DFT results

We ran r²SCAN+rVV10 on NaSbTe₂ in R-3m and found that its cell volume per atom is 31 A^3/atom.
We ran r²SCAN with independent particles and HSE06's gap on KHg₂InO₄ in C2/m (gap: HSE06, wavelength: 589, thickness: 500) and found that its variation of the optical absorption onset with polarisation is 0.89 eV, its α(589 nm) is 0.00 per μm, its maximum theoretical power conversion efficiency (PCE) of a solar absorber layer 500 nm thick is 2.5 %, its high-frequency dielectric constant ε∞ in the independent-particle approximation is 3.99 and its constringence is 19.4.
We ran r²SCAN on ScMo₂GaB₄ in Pmmm and found that its cell volume per atom is 11 A^3/atom.
We ran r²SCAN on Li₉Sr₂Cu₂N₅ in Cmmm and found that its cell volume per atom is 13 A^3/atom.